DFT results

Compound	System	Method	Remark	Result
a stack of Al2O3 on cation-terminated In0.5Ga0.5As(001)	interface 1, the upper cation-terminated (001) face of In0.5Ga0.5As against Al2O3	hybrid DFT (HSE06)	one small model of the interface; the alloy is an ordered stand-in; this method missed its lab check	valence band offset (VBM of In0.5Ga0.5As less that of amorphous Al2O3) 2.36 eV; conduction band offset (CBM of amorphous Al2O3 less that of In0.5Ga0.5As) 2.56 eV
stack of SiO2 on relaxed Si0.5Ge0.5(001)	interface-1	TASK	one small model of the interface; the alloy is an ordered stand-in; the same calculation in HSE06 missed its lab check	valence band offset (VBM of Si0.5Ge0.5 less that of amorphous SiO2) 4.03 eV; conduction band offset (CBM of amorphous SiO2 less that of Si0.5Ge0.5) 3.57 eV
SnSe2 monolayer supported on a polar α-In2Se3-like Ga2Se3 monolayer	1×1 top layer, 1×1 polar bottom layer strained to fit, its intrinsic dipole pointing to SnSe2 above its fourfold side	r2SCAN+rVV10	not checked against measurements; rough, as the gap is nearly or fully closed	valence band offset (SnSe2's edge minus the polar layer's) -1.061 eV; valence band edge of SnSe2 relative to the vacuum below the polar layer -7.510 eV; conduction band offset (SnSe2's edge minus the polar layer's) -1.482 eV; conduction band edge of SnSe2 relative to the vacuum below the polar layer -6.389 eV
monolayer SnS2 on a polar monolayer of CuInP2Se6	√3×√3 on 1×1 cells, rotated by 30°, the polar layer strained to fit, the polar layer's dipole towards SnS2, which lies on its side with the Cu	r2SCAN+rVV10	not checked against measurements	valence band offset (SnS2's edge minus the polar layer's) -1.457 eV; valence band edge of SnS2 relative to the vacuum below the polar layer -7.337 eV; conduction band edge of SnS2 relative to the vacuum below the polar layer -5.344 eV
a stack of pseudomorphic Al0.5Ga0.5N on GaN(0001)	interface 1, the Ga face, (0001), of GaN against Al0.5Ga0.5N	TASK	the alloy is an ordered stand-in; the same calculation in HSE06 missed its lab check	valence band offset (VBM of GaN less that of Al0.5Ga0.5N) 0.37 eV
a stack of GeO2 on Ge(110)	interface 2	hybrid DFT (HSE06)	one small model of the interface; this method missed its lab check	valence band offset (VBM of Ge less that of amorphous GeO2) 3.41 eV; conduction band offset (CBM of amorphous GeO2 less that of Ge) 1.11 eV
a-SiO2/a-InGaZnO4 stack	interface-1	DFT (r2SCAN)	one small model of the interface; the same calculation in HSE06 missed its lab check	valence band offset (VBM of amorphous InGaZnO4 less that of amorphous SiO2) 0.40 eV; conduction band offset (CBM of amorphous SiO2 less that of amorphous InGaZnO4) 4.46 eV
stack of pseudomorphic GaP on Si(001)	interface-1	HISS	the same calculation in HSE06 missed its lab check	valence band offset (VBM of Si less that of GaP) 0.79 eV
HfSiO4 on (001)-oriented silicon	interface 1, the upper (001) face of Si against HfSiO4	TASK	one small model of the interface; the same calculation in HSE06 missed its lab check	valence band offset (VBM of Si less that of amorphous HfSiO4) 2.50 eV; conduction band offset (CBM of amorphous HfSiO4 less that of Si) 2.21 eV
stack of h-BN on monolayer WSe2	interface-1	HSE06+D3(BJ)	this method missed its lab check	valence band offset (VBM of monolayer WSe2 less that of h-BN) 1.53 eV; conduction band offset (CBM of h-BN less that of monolayer WSe2) 2.25 eV
a stack of amorphous SiO2 on β-Ga2O3(001)	interface 2	hybrid DFT (HSE06)	one small model of the interface; this method missed its lab check	valence band offset (VBM of β-Ga2O3 less that of amorphous SiO2) -0.05 eV; conduction band offset (CBM of amorphous SiO2 less that of β-Ga2O3) 3.33 eV
1L-BN on polar 1L-CuInP2Se6	√7×√7 overlayer rotated by 19° on a 1×1 polar layer strained to match it, the polar layer's out-of-plane polarization pointing away from BN, which sits on the face lacking Cu	optB86b-vdW	not checked against measurements	valence band offset (BN's edge minus the polar layer's) -0.110 eV; valence band edge of BN relative to the vacuum below the polar layer -5.848 eV; conduction band offset (BN's edge minus the polar layer's) 3.843 eV; conduction band edge of BN relative to the vacuum below the polar layer -1.147 eV
stack of Al2O3 on As-terminated GaAs(001)	interface 2, the lower As-terminated (001) face of GaAs against Al2O3	TASK	one small model of the interface; the same calculation in HSE06 missed its lab check	valence band offset (VBM of GaAs less that of amorphous Al2O3) 3.35 eV; conduction band offset (CBM of amorphous Al2O3 less that of GaAs) 1.20 eV
stack of amorphous HfO2 on monolayer WS2	interface-1	TASK	one small model of the interface; the same calculation in HSE06 missed its lab check	valence band offset (VBM of monolayer WS2 less that of amorphous HfO2) 0.72 eV; conduction band offset (CBM of amorphous HfO2 less that of monolayer WS2) 2.82 eV
MoSe2 monolayer supported on a polar α-In2Se3-like Ga2Se3 monolayer	cells: 2×2 on √3×√3, twist: 30°, polar layer: strained to match, dipole away from MoSe2, sixfold side at the interface	HSE06 on r2SCAN+rVV10 geometries	not checked against measurements	valence band offset (MoSe2's edge minus the polar layer's) 0.950 eV; valence band edge of MoSe2 relative to the vacuum below the polar layer -4.471 eV; conduction band offset (MoSe2's edge minus the polar layer's) 1.020 eV; conduction band edge of MoSe2 relative to the vacuum below the polar layer -2.542 eV
stack of amorphous HfO2 on monolayer MoS2	interface-1	HSE06+D3(BJ)	one small model of the interface; this method missed its lab check	valence band offset (VBM of monolayer MoS2 less that of amorphous HfO2) 0.82 eV; conduction band offset (CBM of amorphous HfO2 less that of monolayer MoS2) 2.62 eV
Si3N4 on (111)-oriented silicon	interface-1	HISS	one small model of the interface; the same calculation in HSE06 missed its lab check	valence band offset (VBM of Si less that of amorphous Si3N4) 1.78 eV; conduction band offset (CBM of amorphous Si3N4 less that of Si) 2.09 eV
stack of pseudomorphic Ge on Si(001)	interface-2	DFT (r2SCAN)	the same calculation in HSE06 missed its lab check	valence band offset (VBM of Ge less that of Si) 0.90 eV
stack of amorphous Al2O3 on monolayer WSe2	interface-1	HSE06+D3(BJ)	one small model of the interface; this method missed its lab check	valence band offset (VBM of monolayer WSe2 less that of amorphous Al2O3) 2.42 eV; conduction band offset (CBM of amorphous Al2O3 less that of monolayer WSe2) 1.27 eV
a stack of SiO2 on Si(001) (model 4)	interface 1	hybrid DFT (HSE06)	one small model of the interface; this method missed its lab check	valence band offset (VBM of Si less that of amorphous SiO2) 3.39 eV; conduction band offset (CBM of amorphous SiO2 less that of Si) 2.96 eV
1L-WS2 on polar 1L-CuGaP2Se6	2×2 on 1×1 supercell, polar layer strained to match, polarization pointing away from WS2, which sits on the Cu-free side	optB86b-vdW	not checked against measurements	valence band offset (WS2's edge minus the polar layer's) -0.055 eV; valence band edge of WS2 relative to the vacuum below the polar layer -5.548 eV; conduction band offset (WS2's edge minus the polar layer's) 0.944 eV; conduction band edge of WS2 relative to the vacuum below the polar layer -3.651 eV
GaSe monolayer supported on a polar α-In2Se3-like Ga2Se3 monolayer	(1×1) on (1×1), polar sheet strained to be commensurate, its out-of-plane polarisation away from the GaSe stacked on its six-fold coordinated side	rev-vdW-DF2 with spin-orbit coupling	not checked against measurements	valence band offset (GaSe's edge minus the polar layer's) 0.230 eV; valence band edge of GaSe relative to the vacuum below the polar layer -4.798 eV
HfSe2 monolayer supported on a polar α-In2Se3-like Ga2Se3 monolayer	1×1 top layer, 1×1 polar bottom layer strained to fit, its intrinsic dipole pointing to HfSe2 above its fourfold side	HSE06 on r2SCAN+rVV10 geometries	not checked against measurements	valence band offset (HfSe2's edge minus the polar layer's) -0.869 eV; valence band edge of HfSe2 relative to the vacuum below the polar layer -7.435 eV; conduction band offset (HfSe2's edge minus the polar layer's) -1.499 eV; conduction band edge of HfSe2 relative to the vacuum below the polar layer -6.158 eV
ZrO2/SiO2/Si(001) stack	interface 2, the first interface of SiO2 with ZrO2	hybrid DFT (HSE06)	one small model of the interface; this method missed its lab check	valence band offset (VBM of amorphous SiO2 less that of amorphous ZrO2) -0.38 eV; conduction band offset (CBM of amorphous ZrO2 less that of amorphous SiO2) -2.03 eV